PuMn3Cs2F12 (C2/m, #12)
functional: r2SCAN+U
Mn 3d PDOS at EF (states/eV/Mn atom): 0.38
Pu 6d PDOS at EF (states/eV/Pu atom): 0.002
Pu 5f PDOS at EF (states/eV/Pu atom): 4.88
F 2p PDOS at EF (states/eV/F atom): 0.060